First-principles data

GGA-PBE predicts that a nanosheet of TaSnSe4 has a work function of 5.30 eV.
GGA-PBE gives VW4Si10 (I4/mmm) (at 2 GPa) a computed band gap of 0.00 eV.
HSE06@PBE gives cubic aluminum monophosphide (+1.5% strain applied along the [001] axis) a computed band gap of 2.24 eV. In experiments on unstrained AlP (cubic, F-43m), the band gap is 2.42 eV.
LDA predicts that alpha-hafnium metal ((10-10)-plane biaxial strain: +1.5%) has a density of states within about 0.2 eV of the Fermi level of 0.861 states/eV per atom and a mean Fermi velocity of 3.680 10⁵ m/s.
r²SCAN gives CsPb4As3 (P4/mmm, No. 123) (in the unit cell of CsHg4As3) a density of states within about 0.2 eV of the Fermi level of 0.669 states/eV per atom.
GGA-PBEsol gives Li2CuGaAs2 (R3m, No. 160) (at p = 10 GPa) a volume of 14.7 Å³/atom.
SevenNet-0 (machine-learned potential) predicts that LaHfNO2 (Pmma, No. 51) has a lowest optical phonon at the zone centre (negative if imaginary) of -208.8 cm⁻¹.
MACE-MPA-0 (machine-learned potential) predicts that ScGaAl2O6 (R3) has a volume of 9.7 Å³/atom.
GGA-PBEsol predicts that TiNbSi4 (F222) (+0.75% uniaxial strain along [001]) has a longest distance from Nb to its first shell of neighbours of 2.789 Å and a mean transverse strain of -0.132 %.
PET-MAD-S 1.6 (machine-learned potential) gives ordered AlAs0.5Sb0.5 (R3m, No. 160) an elastic constant C44 of 29.55 GPa.
WC gives a nanosheet of NbS2 (niobium(IV) sulfide) a work function of 6.12 eV.
r²SCAN predicts that Co2RhNiP2 (P-62m, No. 189) (+2% [0001] uniaxial strain, lateral dimensions fixed) has a largest spin moment on one atom of 0.988 μB.
LDA predicts that ordered Ge0.4375Si0.5625 (Pm, No. 6) ((010)-plane biaxial strain: +2.4%) has a computed smallest direct gap of 0.329 eV.
WC gives ordered Sc0.75In0.25N (Pm-3m, No. 221) (-2.4% equibiaxial strain in (001), other strain components zero) (remark: doubtful: the gap is so narrow that the bands may be inverted) a hole mass (harmonic mean over directions) of 0.513 m_e.
LDA predicts that ordered In0.75Ga0.25As0.5Sb0.5 (Cm, No. 8) ((010)-plane biaxial strain: +2.4%) has a volume of 30.1 Å³/atom.
LDA gives chalcopyrite CGSe (+1.6% equibiaxial strain in (001), other strain components zero) a lowest optical phonon at the zone centre (negative if imaginary) of 70.61 cm⁻¹.